DFT results

* VZrTe8 (space group P422): SevenNet-l3i5 (machine-learned potential) ΔHf -0.37 eV atom⁻¹
* GaTiSb (space group Fdd2): LDA (remark: doubtful: it includes the strain energy of another functional's geometry) ΔHf -0.39 eV atom⁻¹
* ordered AlP0.5As0.5 (space group R3m): AM05 (remark: doubtful: it includes the strain energy of another functional's geometry) ΔHf -0.46 eV atom⁻¹
* AgNi3Al4 (space group R-3m): r2SCAN (remark: doubtful: it includes the strain energy of another functional's geometry) ΔHf -0.24 eV atom⁻¹
* Hf2Ta2NbC5 (space group R-3m): PBEsol ΔHf -0.83 eV atom⁻¹
* TaNb5O15 (space group P1): r2SCAN ΔHf -2.92 eV atom⁻¹
* Ga5Sb4Bi (space group R3m): SevenNet-l3i5 (machine-learned potential) ΔHf -0.09 eV atom⁻¹
* GaInAsN (space group Pmc21): revPBE (remark: doubtful: it includes the strain energy of another functional's geometry) ΔHf -0.09 eV atom⁻¹
* 6H-ZnS: SevenNet-0 (machine-learned potential) ΔHf -0.81 eV atom⁻¹; vs expt.: ZnS (zinc blende, F-43m): formation enthalpy = -203 kJ/mol (298 K)
* VSc2 (space group P-6m2): PBEsol ΔHf 0.26 eV atom⁻¹
* ordered PbS0.6Te0.4 (space group R-3m): PBEsol ΔHf -0.47 eV atom⁻¹
* CuPt-ordered Ga0.5Al0.5As: r2SCAN (remark: doubtful: it includes the strain energy of another functional's geometry) ΔHf -0.54 eV atom⁻¹